Computed values

Task: estimate the r²SCAN result for KYTe2 (space group R-3m).
Answer: smallest principal value of the conduction-band effective mass tensor 0.45 m_0, m*e along the heaviest axis 0.81 m_0, electron effective mass for density of states calculations 1.478 m_0, splitting between the lowest and next conduction bands at the conduction band minimum 2.00 eV, effective hole mass mh* along the direction of smallest mass 0.395 m_0 and effective hole mass mh* along the direction of largest mass 2.785 m_0

Q: What does r2SCAN+D3 give for BiIBr₂ (space group #62)?
A: The smallest principal value of the conduction-band effective mass tensor is 0.26 m_0, the m*e along the heaviest axis is 3.48 m_0, the electron effective mass for density of states calculations is 1.91 m_0, the splitting between the lowest and next conduction bands at the conduction band minimum is 0.07 eV, the minimum CB to CB+1 separation ΔE_min around the CBM is 0.00 eV and the effective hole mass mh* along the direction of smallest mass is 1.39 m_0.

Task: estimate the r²SCAN result for Cd₄AsSe₂Cl (space group #31).
Answer: smallest principal value of the conduction-band effective mass tensor 0.12 m_0, m*e along the heaviest axis 0.13 m_0, electron effective mass for density of states calculations 0.12 m_0, splitting between the lowest and next conduction bands at the conduction band minimum 1.50 eV, minimum CB to CB+1 separation ΔE_min around the CBM 1.40 eV and absolute CBM offset between spin channels 0.00 eV

Q: What does r2SCAN+rVV10 give for YCsTe₂ (space group #194)?
A: The smallest principal value of the conduction-band effective mass tensor is 0.45 m_0, the m*e along the heaviest axis is 0.59 m_0, the electron effective mass for density of states calculations is 1.21 m_0, the splitting between the lowest and next conduction bands at the conduction band minimum is 0.39 eV, the minimum CB to CB+1 separation ΔE_min around the CBM is 0.19 eV and the effective hole mass mh* along the direction of smallest mass is 0.45 m_0.

Task: estimate the r²SCAN result for CdHgAsBr (space group #24).
Answer: smallest principal value of the conduction-band effective mass tensor 0.15 m_0, m*e along the heaviest axis 0.17 m_0, electron effective mass for density of states calculations 0.15 m_0, splitting between the lowest and next conduction bands at the conduction band minimum 1.86 eV, minimum CB to CB+1 separation ΔE_min around the CBM 1.74 eV and absolute CBM offset between spin channels 0.00 eV

Q: What does GGA-PBE give for Sn₂Rb₂Te₃ (space group #199)?
A: The smallest principal value of the conduction-band effective mass tensor is 0.89 m_0, the m*e along the heaviest axis is 0.89 m_0, the electron effective mass for density of states calculations is 3.07 m_0, the splitting between the lowest and next conduction bands at the conduction band minimum is 0.31 eV, the minimum CB to CB+1 separation ΔE_min around the CBM is 0.00 eV and the effective hole mass mh* along the direction of smallest mass is 0.92 m_0.

Q: What does r2SCAN+D4 give for ZrCu₂Br₆ (space group #148)?
A: The smallest principal value of the conduction-band effective mass tensor is 1.39 m_0, the m*e along the heaviest axis is 24.73 m_0, the electron effective mass for density of states calculations is 6.43 m_0, the splitting between the lowest and next conduction bands at the conduction band minimum is 0.26 eV, the minimum CB to CB+1 separation ΔE_min around the CBM is 0.12 eV and the effective hole mass mh* along the direction of smallest mass is 1.69 m_0.

Task: estimate the r²SCAN result for BiI₂Cl (space group #12).
Answer: smallest principal value of the conduction-band effective mass tensor 0.15 m_0, m*e along the heaviest axis 14.97 m_0, electron effective mass for density of states calculations 1.51 m_0, splitting between the lowest and next conduction bands at the conduction band minimum 1.23 eV, minimum CB to CB+1 separation ΔE_min around the CBM 0.44 eV and effective hole mass mh* along the direction of smallest mass 0.77 m_0